First-principles data

hybrid DFT (HSE06) run on O_i near the a-SiO2/a-InGaZnO4 interface, 1.2 Å into the amorphous InGaZnO4 from interface 1, bonded to 1 In + 1 O at charge +2, bonded to 2 Ga + 1 In at charge -2 (remark: one site in one model; the defect moves or rebonds away from this site; this method missed its lab check) finished: (+1/0) charge transition level above the VBM of amorphous InGaZnO4 = 1.26 eV, (+1/0) charge transition level below the CBM of amorphous InGaZnO4 = 1.36 eV, (+1/0) charge transition level above the VBM of amorphous SiO2 = 1.64 eV, (+1/0) charge transition level below the CBM of amorphous SiO2 = 5.84 eV
DFT (r2SCAN) run on substitutional Ti on Sc sites at the Al3Sc(111)/O-terminated α-quartz SiO2(0001) coincidence interface, substituting on the most open Sc site, one solute atom per 0.87 nm², matched at 3:4 surface cells, rotated by 30°, SiO2 strained by 1.7% and 1.7% (remark: not checked against measurements; an idealized interface, with no sites tried inside the SiO2; the partner has distorted; a lower structure may exist) finished: E_seg relative to a substitutional site in bulk Al3Sc (negative if bound) = 0.03 eV
RPBE run on Mn_Ni at the Σ5(210)[001] STGB in NiAl (CsCl structure), 1.36 solute atoms per nm² (remark: not checked against measurements) finished: segregation energy at the most favourable site relative to the corresponding bulk NiAl site, negative if bound = -0.32 eV
PBEsol on r2SCAN geometries run on clean Si(100)-p(2×2) (buckled dimers) + 13.5 F/nm², one impact of a neutral 25 eV Xe atom, incident along the normal, aimed at a point 0.1 Å from the highest Si atom, on a line that passes 1.30 Å from F 0.8 Å above the top and 1.50 Å from F 0.6 Å above the top, slab at 0 K (remark: not checked against measurements; the slab is thin for this impact; one trajectory, not a mean) finished: E_final − E_initial (relaxed slab + outgoing species at rest vs. untouched slab + free projectile) = 4.65 eV
HSE06 on r2SCAN geometries run on a-In-Zn-O (cation ratio In:Zn = 1:2), O atom (bonded to 1 In and 3 Zn; 3.59 Å from the defect) at an O vacancy holding one H (charge -1; as H on metal; the missing O was bonded to 4 Zn; nearest metals Zn at 1.7 Å, Zn at 1.7 Å, Zn at 1.9 Å, Zn at 2.3 Å and Zn at 3.2 Å) (remark: such values missed their lab check; a learned potential made the glass; it may ionize in a larger cell; metals trap two of the electrons, and in HSE06 such forms are almost never as stable as charge +1) finished: ¹⁷O quadrupole coupling C_Q (eQV_zz/h) = 3.43 MHz
DFT (r2SCAN) run on amorphous In-Ga oxide (In:Ga = 3:1), O atom (bonded to 2 In and 1 Ga; 3.91 Å from the defect) at interstitial H (charge +1; as a hydroxyl; nearest metals In at 2.4 Å, In at 2.6 Å, In at 2.6 Å, In at 2.8 Å and In at 2.9 Å) (remark: not checked against measurements; a learned potential made the glass; without the cell's charged background, about 0.2 eV higher per unit of positive charge; with the core hole its sign may differ) finished: initial-state ΔBE(O 1s) vs. the O mean in the defect-free film = -0.17 eV, O 1s binding energy shift in the initial-state approximation, relative to the same atom without the defect = 0.10 eV
PBEsol on rescaled r2SCAN geometries run on orthorhombic IrSi (iridium monosilicide) [Pnma], F bound to the Si vacancy, F next to 4 Ir, including the vacancy's formation, F taken from HF with release of H2, removed Si referred to the pure element (remark: not checked against measurements) finished: E_sol (no ZPE) = 5.00 eV, dissolution energy with r2SCAN zero-point correction = 4.93 eV
HISS run on 4H-silicon carbide [P63mc], substitutional O on the C site complexed with substitutional N on the C site, on the hexagonal site of C and the quasi-cubic site of C, net spin 0 μB at charge +1 and 1 μB at charge 0, in a metastable form at charge +1 (remark: one charge is never the lowest (negative U); such values missed their lab check) finished: E_abs for electron photoemission to the conduction band from q = 0 (vertical) = 1.56 eV, vertical optical emission energy, defect to valence band, charge 0 before capture = 2.12 eV
r2SCAN ΔSCF on r2SCAN+rVV10 geometries run on hydroxylated hexagonal La2O3(0001), with 10.0 OH per nm², surface O atom (bonded to H and 2 La, and to Al of the adsorbate; donating an H bond to O; 0.2 Å above the adsorbate-free surface's top heavy atom) beside the adsorbed product of the step O-H* + AlEt3 → O-AlEt2* + C2H6, coverage 0.83 per nm² (remark: its lab check passed, but had no case like this; one of several forms of this termination; the surface is metastable, as it has a lower form; the product may have lower forms; a little less sure, as it converged slowly) finished: O 1s binding energy (referenced to the vacuum level of the adsorbate-free surface, calibrated to one measured line) = 535.08 eV
DFT (LDA) run on perovskite CaTiO3 with 1 Zn for Ti and 1 O vacancy in 8 formula units, lowest arrangement found, stress-free, space group P1, pseudocubic axes a ≤ b ≤ c (remark: the same calculation in PBEsol on the r2SCAN+rVV10 structure missed its lab check) finished: high-frequency dielectric constant along a = 5.85, ion-clamped dielectric constant along b = 5.74, c-axis electronic dielectric constant = 5.88
RPBE run on Ru diffusion along the Σ7 (321)[-111] symmetric tilt grain boundary in fcc Rh (remark: the same calculation in r2SCAN missed its lab check; may depend on the cell's width) finished: migration energy of the Ru interstitial or interstitialcy along [1-45] = 1.49 eV
RPBE//rev-vdW-DF2 run on dissociation of adsorbed SiH2Cl2 into adsorbed SiH2Cl and adsorbed Cl on the Si-terminated (10-12) surface of NbSi2 precovered with 9.1 Cl per nm², 1.53 nm² cell (remark: the surface itself rearranges; the layer rearranges into a higher form than its reference, and a lower one may exist; an adsorbed state may be short-lived; the layer has a lower arrangement that the search missed; counts from the reactant's rearranged layer; the top may be too high, as its layer is in a higher form than the reactant's; the search may have missed a lower arrangement of the layer; may include a further rebuilding of the surface; only an estimate, as no saddle converged) finished: reverse barrier height, Eb,rev, from products at infinite separation on the surface = 2.21 eV